vacant O site in amorphous In–Ga oxide (In:Ga = 1:1), mean over samples by HSE06 (relaxed in HSE06) (remark: a learned potential made the glass; not checked against measurements) => percolation threshold energy for long-range hopping above the most stable site, charge state +2 1.43 eV
layered hexagonal (held flat) Al0.75Sc0.25N with Gd on 4.17% of the cation sites, stress-free, one quasi-random Al34Sc12Gd2N48 cell by HSE06 on r²SCAN+rVV10 geometries (remark: this method missed its lab check; 4f levels left out) => computed electronic band gap (counting any defect levels) 2.91 eV
(Ta, N) co-doped anatase TiO2 (1 Ta_Ti + 1 N_O in 8 f.u.), T = 0 K, single domain, strain fixed at the zero-stress geometry, most favorable configuration found, SG Cm, ideal anatase cell axes, a ≤ b by r²SCAN+rVV10 with PBEsol's Born charges and ε∞ (remark: this method missed its lab check) => large-signal εr (E ∥ b, ±1 MV/cm) 64.9, induced polarization ΔPb at 1 MV/cm (E ∥ b, polarity with the weaker response) 5.62 μC/cm², stored energy density U under an electric field of 1 MV/cm in the less polarizable sense along b 2.75 J/cm³, field-induced polarization at 1 MV/cm along b in the softer sense 5.70 μC/cm², energy storage density at 1 MV/cm along b, in the softer direction 2.82 J/cm³
orthorhombic GeMgNi [Pnma] by DFT (PBEsol) (remark: not checked against measurements) => electron-phonon coupling strength λ 0.324, a-axis transport EPC constant 0.325, transport electron-phonon coupling constant λtr along b 0.337, transport EPC constant λtr (c axis) 0.288, ω_log 14.1 meV
MoO(OH)Br2(ads) → MoO2Br2(ads) + H(ads) on the Mo(321) surface by rev-vdW-DF2 => oxygen-hydrogen distance in the activated complex (bond being broken) 1.29 angstrom, magnitude of the imaginary frequency at the transition state in the rigid-slab approximation 1393 cm^-1, Bader charge on the adsorbate in the transition state (net) -2.09 e, zero-point energy correction to the forward activation energy -0.18 eV
a-InGaZnO4 (cooling rate 3 K/ps), O atom (bonded to 2 In and 1 Ga; to 3 In and 1 Ga without the defect; 3.92 Å from the defect) at interstitial H (charge -1; as a hydroxyl; nearest metals Ga at 2.4 Å, Ga at 2.4 Å, Zn at 2.5 Å, In at 3.1 Å and In at 3.2 Å) by HSE06 on r²SCAN geometries (remark: such values missed their lab check; a learned potential made the glass; metals trap two of the electrons, and in HSE06 such forms are almost never as stable as charge +1; includes a lasting rearrangement of the glass; the sign means little, as η is near 1) => ¹⁷O C_Q 4.65 MHz
GaMe3 adsorbed on bare C54-TiSi2(001), coverage 0.64 × 10¹⁴ cm⁻², molecular state by optB88-vdW (remark: the thin slab distorts; the surface is metastable, as it has a lower form; at best metastable, as a reacted form is lower in r2SCAN+rVV10) => shortest Ga-Si bond length between adsorbate and surface 2.50 angstrom
HfO2:Te (Pca2₁, Te on 3.12% of cation sites), zero stress, single Hf31TeO64 SQS, lowest-energy unconstrained switching path found, 32 f.u. reversed by r²SCAN+rVV10 => saddle-point volume per cation site 33.05 Å3, computed electronic band gap (at the transition state) 3.97 eV
otherwise clean Al0.25Ga0.75N(10-10) surface, reaction H* + H* → H2(g) (recombinative desorption) at two bonded surface atoms (Ga-H and N-H), 1.29 nm² surface cell by transition-state theory on RPBE//r²SCAN+rVV10 (remark: r2SCAN+rVV10 missed its lab check on barriers; one random arrangement of the alloy) => log10 of the rate constant in s⁻¹ at 700 °C 1.5, log10 of the rate constant in s⁻¹ at 900 °C 3.5, log10 of the rate constant in s⁻¹ at 1100 °C 5.0
Cu diffusion along the (21-31) twin boundary in hcp Ru by DFT (PBEsol) (remark: the same calculation in r2SCAN missed its lab check) => relative energy of substitutional Cu, referenced to the most stable Cu state there 0.00 eV, excess energy of the Cu_Ru–V_Ru defect complex over the most favorable Cu state there 1.53 eV, Cu interstitial(cy) energy relative to the Cu ground-state configuration there 1.16 eV
a-Si3N4 surface bearing 4.3 NH2 groups and 4.3 NH groups per nm², inhibitor layer of HCOOH (bound by HCOOH + NH2* → CHO2* + NH3), 1.16 nm² surface unit cell, packing density 0.9 molecules/nm² by r²SCAN+rVV10 (remark: one patch of a glass that a learned potential made; the slab has a lower form) => slab HOMO energy vs. vacuum -4.72 eV, vacuum-referenced conduction band minimum (CBM) of the slab -0.93 eV
CH3C(C)OH adsorbed on Ir(211) by RPBE//rev-vdW-DF2 (remark: the same calculation in rev-vdW-DF2 missed its lab check) => E_form (ref. CH4(g), H2O(g), H2(g)) 3.36 eV
gas-phase dissociative ionization e⁻ + GaH2(OMe) → GaH(OMe)⁺ + H + 2 e⁻ by r²SCAN-D4//ωB97X-D3(BJ) (remark: not checked against measurements) => thermochemical reaction threshold ΔE(0 K) 10.45 eV
zinc-blende AsGa [F-43m], Mo_Ga defect, in the q = -1 charge state by r2SCAN meta-GGA => Mo–As interatomic distance (4 closest As neighbours) 2.43 angstrom, radial force constant kr between Mo and each of its 4 nearest As neighbours 9.7 eV/Å²
a 2-atom Au cluster on bare TiN(100), lowest form found, unreacted with the surface by DFT (PBEsol) (remark: the same calculation in r2SCAN+rVV10 missed its lab check) => binding energy per atom relative to isolated adatoms (positive = bound) 0.07 eV, E_(N−1) + E1 − EN (adsorbed clusters and isolated adatom) 0.14 eV, energy per metal atom referenced to the bulk phase of the metal 1.08 eV, average binding energy per atom of the supported cluster, free-atom reference (positive = bound) 2.65 eV
gas-phase reaction ZnH(NHtBu) → Zn + tBuNH2 by transition-state theory on r²SCAN-D4//PBE0-D3(BJ) (remark: not checked against measurements) => log10 of the high-pressure-limit rate constant in s⁻¹ at 200 °C -13.4, log10 of the high-pressure-limit rate constant in s⁻¹ at 300 °C -8.7, log10 of the high-pressure-limit rate constant in s⁻¹ at 400 °C -5.4
B4 OZn, Cu_Zn defect, charge 0, spin 1/2, about Cs symmetry, nucleus: Zn with 4 O at 1.97 to 1.98 Å, 3.22 Å from the atom with the most spin, mean of 2 alike by HSE06 hybrid DFT (remark: its structure isn't quite that of the measured centre; the isotropic part lacks core polarization) => ⁶⁷Zn Fermi contact parameter a 0.63 MHz, axial component (A∥ − A_iso)/2 of the ⁶⁷Zn hyperfine tensor 0.33 MHz
polar orthorhombic (Pca21) Hf0.5Zr0.5O2 with Ba on 3.12% of the cation sites and compensating vacancies on 1.56% of the O sites, (111) film at +1% biaxial strain, one quasi-random Zr16Hf15BaO63 cell by r²SCAN+rVV10 => average Born effective charge of Ba 2.84 e, average Born effective charge of Hf 5.24 e, average Born effective charge of Zr 5.30 e, average Born effective charge of O -2.64 e
a free-standing (100) film of 8 cation layers cut from α-PbO2-type (Pbcn) GeO2, indexed on a 4.3 × 5.3 × 4.8 Å cell, bare by one-shot HSE06 on r²SCAN+rVV10 orbitals and geometries (remark: not checked against measurements; the k-mesh can miss a band edge) => E_vac − E_CBM(bulk) averaged over both faces 6.15 eV
amorphous Ga-Zn-O with Ga:Zn = 1:2, Ga atom (neighbours O at 1.81, 1.85, 1.86 and 1.87 Å; nearest metal Zn at 2.75 Å; 4.11 Å from the defect) at an O vacancy (charge +1; the missing O was bonded to 1 Ga and 3 Zn; nearest metals Ga at 1.6 Å, Zn at 2.0 Å, Zn at 2.2 Å, Zn at 2.3 Å and Zn at 3.2 Å) by LAK on r²SCAN geometries (remark: a learned potential made the glass; this form is never the stable one in HSE06) => s contribution to the local spin moment in the PAW sphere 0.002 electrons, on-site p spin magnetisation within the PAW radius 0.003 electrons, d spin density integrated over the atom's PAW sphere 0.001 electrons
Hf-substituted R3m InGaZnO4 (Zn-site fraction 6.25%, dopant density 7.7×10²⁰ cm⁻³), gallium and zinc occupying different crystal layers, neutral dopant superlattice, r2SCAN cell parameters of the undoped host, SOC excluded by TASK on r²SCAN geometries (remark: not checked against measurements) => band velocity renormalization v/v_undoped at the Fermi surface (corrected for Brillouin-zone folding) 1, retained spectral weight (unfolded band, Fermi surface) 99 %, Hf character of the band at the Fermi surface 0.5 %, fraction of the band on the replaced host atom prior to doping, at the Fermi surface 0.5 %
reaction cyclo[C(CH2CH3)(SiCl)CHCHCHCH]* → (EtCp)* + SiCl* on Ni/Si-terminated NiSi(010) (axes b < a < c) by optB88-vdW//rev-vdW-DF2 (remark: not checked against measurements) => reaction energy E_rxn, non-interacting separate adsorbates -0.45 eV
an isolated pair of neutral V and Ni atoms, lowest electronic state found, head-on collision, by centre-of-mass energy by scalar-relativistic r²SCAN (remark: not checked against measurements; r2SCAN's free V atom has a configuration that isn't the lowest in CCSD(T)) => closest-approach distance at 1 eV 1.553 angstrom, closest-approach distance at 3 eV 1.464 angstrom, closest-approach distance at 10 eV 1.305 angstrom, closest-approach distance at 30 eV 1.126 angstrom, closest-approach distance at 100 eV 0.907 angstrom, closest-approach distance at 300 eV 0.703 angstrom
hexagonal AlN [P6_3mc], WZ structure, constant hydrostatic P = 4 GPa, tension ∥ [2-1-10], other σij relaxed, σ and ε referenced to the hydrostatic state at P by r2SCAN meta-GGA => volume change at 1% tensile strain 0.5 %, volume change at 2.5% tensile strain 1.1 %, volume change at 5% tensile strain 2.1 %, volume change at 7.5% tensile strain 2.9 %, volume change at 10% tensile strain 3.4 %, volume change at 12.5% tensile strain 3.6 %
cubic C [Fd-3m], Zn_i defect, in the lowest-energy configuration along its migration path by DFT (PBEsol) (remark: the same calculation in r2SCAN missed its lab check) => trace of the relaxation volume tensor for q = +2, EF at the VBM 16.0 Å3, relaxation volume in charge state +2 with the Fermi level at the conduction band minimum 17.6 Å3
atomic nitrogen incorporated interstitially just below the (100)-oriented Rh surface, 1.7 N nm⁻², minimum-energy site for 2.15 Å ≤ depth ≤ 4.3 Å by rev-vdW-DF2 => signed vertical distance of N above the clean slab's top atoms -3.67 angstrom, d_min(N–Rh) 2.00 angstrom, Bader charge of the nitrogen atom -0.83 e
the gas-phase reaction PH2(SiMe3) → PH2 + SiMe3 by a collision-limit estimate on PBE0-D3(BJ) (remark: not checked against measurements) => log10(k∞,max/s⁻¹) at 200 °C -15.8, log10(k∞,max/s⁻¹) at 300 °C -9.9, log10(k∞,max/s⁻¹) at 400 °C -5.8
a-MgSiO3, reaction Si-O + NH3 → Si-NH2 + H-O of one molecule with one Si-O bond, single representative site, bond length 1.62 Å, nearest neighbors 4 O for the attacked Si and 1 Si and 3 Mg for the leaving O, whose other bonds lie at 80°, 128° and 139° to the breaking bond by PBE0-D3(BJ) on r²SCAN+rVV10 geometries (remark: the same calculation in r2SCAN+rVV10 missed its lab check on reaction energies; a learned potential made the glass; other bonds change too; the search is unsure in glasses with a metal; includes a settling of the glass itself; counted from a lower form of the glass) => ΔEr with respect to the isolated gas molecule and the empty glass host (exothermic if < 0) 1.56 eV
complex of one oxygen vacancy and 2 hydrogen atoms near the a-Al2O3/a-InGaZnO4 interface, within non-crystalline Al2O3, 5.1 Å from interface no. 2 by HSE06 hybrid DFT (remark: one site in one model; the passivant doesn't stay bonded at the defect) => net magnetic moment (spin only) in charge state +4 0.00 μB
atomic H adsorbed on GaN(10-10), with one OH on each top Ga and one H on each top N, surface coverage 1.01 /nm² by r²SCAN+rVV10 (remark: not checked against measurements; a self-trapped state could be lower; the gap nearly closes, so it's sensitive to the cell and method) => energy of adsorption, negative when adsorption is favorable -0.70 eV, adsorption energy relative to ½ H2 1.63 eV
a-SiO2 with a surface OH coverage of 4.1 per nm², reaction O-H* + MoOCl4 → O-MoOCl3* + HCl, cell footprint 1.45 nm², gas pressure set to 10 Pa by transition-state theory on optB88-vdW//r²SCAN+rVV10 (remark: not checked against measurements; one patch of a glass that a learned potential made; the slab has a lower form) => kB T² d ln k_des/dT for the gaseous product at 250 °C 0.40 eV, log10 of the first-order rate constant for desorption of the gaseous product in s⁻¹ at 250 °C 12.1
amorphous Ga-Zn-O with Ga:Zn = 1:1, Zn atom (neighbours O at 1.91, 1.94, 2.00 and 2.13 Å; nearest metal Zn at 2.77 Å; 5.2 Å from the defect) at an O vacancy (charge +1; the missing O was bonded to 1 Ga and 3 Zn; nearest metals Ga at 1.9 Å, Zn at 2.5 Å, Zn at 2.6 Å, Zn at 2.7 Å and Ga at 3.6 Å) by r2SCAN meta-GGA (remark: not checked against measurements; a learned potential made the glass; the isotropic part lacks core polarization; this form is never the stable one in HSE06) => ⁶⁷Zn Fermi contact coupling constant 9.2 MHz, zinc-67 principal hyperfine parameter A of smallest magnitude 8.4 MHz, ⁶⁷Zn HFC tensor principal value of intermediate magnitude 8.7 MHz, principal value of A(⁶⁷Zn) with the largest magnitude 10.6 MHz